DFT results

NiPtSi2 (P4mm, tetragonal) by DFT-PBEsol → density of states within about 0.4 eV of the Fermi level 0.251 states/eV per atom
bcc elemental tantalum (111) surface, 4.8 Å film by DFT-PBE → calculated band gap 0.00 eV [lab value: bulk Ta (Im-3m): band gap = 0 eV (a metal, no gap)]